Computed values

1. amorphous InZnO_x (In/Zn = 1/5), In atom (neighbours O at 2.02, 2.08, 2.20, 2.24, 2.26 and 2.49 Å; nearest metal Zn at 2.85 Å; 2.74 Å from the defect) at interstitial H (charge +1; as a hydroxyl; nearest metals Zn at 2.4 Å, Zn at 2.4 Å, Zn at 2.6 Å, Zn at 2.6 Å and In at 2.7 Å): r2SCAN ΔSCF (remark: not checked against measurements; a learned potential made the glass; without the cell's charged background, about 0.2 eV higher per unit of positive charge) In 3d XPS binding energy shift vs. the mean over In atoms in the defect-free film -0.17 eV
2. HfZrO₄ in Pc, W-La pair (WHf–LaHf), polar orthorhombic phase, Hf and Zr in alternate (001) planes, charge -2, spin 3/2, about C1 symmetry, nucleus: O with 1 W at 2.08 Å, 2 Zr at 2.10 to 2.14 Å and 1 La at 2.29 Å, 2.08 Å from the atom with the most spin: PBEsol on HSE06 geometries isotropic part of the ¹⁷O hyperfine tensor 1.24 MHz, A_dip(¹⁷O) (A∥ = A_iso + 2A_dip) 1.41 MHz, e²qQ/h for ¹⁷O 2.24 MHz, atomic spin population (Voronoi partitioning) 0.094 electrons
3. wurtzite GaN, Sc-Ca pair (ScGa–CaGa), charge -1, atom: N with 2 Ga at 1.89 Å, 1 Sc at 2.00 Å and 1 Ca at 2.23 Å, 2.0 Å from the defect: r²SCAN N Bader charge q (ground state) -1.70 e, defect-induced change in the Bader charge on nitrogen -0.09 e
4. amorphous GaZnO_x (Ga/Zn = 1/1), Ga atom (with a share of the trapped electrons; neighbours O at 1.87, 1.89 and 1.90 Å; nearest metal Ga at 2.54 Å; 1.51 Å from the defect) at an O vacancy (charge 0; the missing O was bonded to 3 Ga; nearest metals Ga at 1.5 Å, Ga at 1.9 Å, Ga at 2.1 Å, Zn at 3.2 Å and Zn at 3.6 Å): r2SCAN ΔSCF (remark: not checked against measurements; a learned potential made the glass; includes a lasting rearrangement of the glass) Ga 2p XPS binding energy shift vs. the mean over Ga atoms in the defect-free film -0.58 eV
5. amorphous In-Ga-Zn-O (In:Ga:Zn = 2:1:3), Zn atom (bonded to 4 O at 1.88 to 2.14 Å), defect-free, melt-quenched sample 3: LAK on r2SCAN geometries (remark: such values missed their lab check; a learned potential made the glass) ⁶⁷Zn quadrupolar coupling constant C_Q -29.4 MHz
6. Al replacing Hf near the interface of an amorphous HfO₂ layer on amorphous Al₂O₃, 2.2 Å into the amorphous HfO2 from interface 2, at a site bonded to 6 O, Fermi level at the VBM of amorphous HfO2, against fcc Al and hcp Hf: HISS (remark: one site in one model; not converged with the cell's size; a hybrid's energy for a metal is a doubtful reference; not checked against measurements) defect formation energy in charge state +1 2.01 eV, defect formation energy in charge state 0 4.20 eV, defect formation energy in charge state -1 6.08 eV
7. the reaction Rh(MeCp)(chd)* + H* → Rh(chd)* + MeCpH* on Rh(211), MeCpH: 1-methylcyclopentadiene, chd: 1,3-cyclohexadiene: harmonic transition-state theory on RPBE//rev-vdW-DF2 (remark: the saddle is only one stage's, and another may be higher; a lower path, on which other bonds change too, may exist; DFT didn't follow the whole path) log10 of the backward rate constant in site⁻¹ s⁻¹ at 300 °C and unit coverages -13.8
8. gaseous TaCl3(OEt), name: trichloro(ethoxo)tantalum: G0W0@ωB97X-D3(BJ)//ωB97X-D3(BJ) (remark: not checked against measurements) negative of the energy of occupied level 1 relative to vacuum, counted from the highest, degenerate levels grouped 7.1 eV, negative of the energy of occupied level 2 relative to vacuum, counted from the highest, degenerate levels grouped 11.4 eV, negative of the energy of occupied level 3 relative to vacuum, counted from the highest, degenerate levels grouped 11.6 eV, negative of the energy of occupied level 4 relative to vacuum, counted from the highest, degenerate levels grouped 12.1 eV, negative of the energy of occupied level 5 relative to vacuum, counted from the highest, degenerate levels grouped 12.2 eV, negative of the energy of occupied level 6 relative to vacuum, counted from the highest, degenerate levels grouped 12.4 eV